1. rhombohedral Ni$_4$SiP$_6$S (space group R3, #146): r2SCAN shear modulus G 114 GPa, E-modulus 273 GPa
2. B1 silver chloride: r2SCAN+rVV10 shear modulus G 8 GPa, E-modulus 24 GPa [observed: shear modulus = 8.1 GPa (rock salt, 300 K, Hill average of single-crystal constants, ultrasonic pulse), Young's modulus = 20 GPa]
3. Ti16O31 (space group Cm): r2SCAN+U shear modulus G 96 GPa, E-modulus 247 GPa
4. tetragonal Mg$_2$CuAgSb$_2$ (space group I$\bar{4}$c2, #120): r2SCAN shear modulus G 30 GPa, E-modulus 78 GPa
5. hexagonal LuGaO$_3$ (space group P6$_3$cm, #185): r2SCAN shear modulus G 87 GPa, E-modulus 225 GPa
6. Fe8Co3Ni (space group P4/mmm): r2SCAN shear modulus G 109 GPa, E-modulus 276 GPa
7. monoclinic Be$_4$S$_5$ (space group C2/c, #15): r2SCAN shear modulus G 55 GPa, E-modulus 136 GPa
8. trigonal Bi$_3$O$_3$S (space group P$\bar{3}$1m, #162): r2SCAN shear modulus G 24 GPa, E-modulus 67 GPa